DFT results

We ran HSE06 on the C interstitial (C_i) in baddeleyite-type HfO2 (charge +3, spin 1/2, about C1 symmetry, nucleus: Hf with 7 O at 2.01 to 2.33 Å, 4.52 Å from the atom with the most spin) (remark: this charge is never the stable one; the isotropic part lacks core polarization) and found that its ¹⁷⁷Hf Fermi contact hyperfine interaction is 12.2 MHz and its b(¹⁷⁷Hf) in A∥ = a + 2b is 0.95 MHz.